DFT results

We ran PET-OMat-S (machine-learned potential) on Sb substituting for Mo in WMoS2Te2 (space group P21/m) (1 in 4) (remark: doubtful: it includes the strain energy of another functional's geometry) and found that its substitution energy E_sub is 3.73 eV.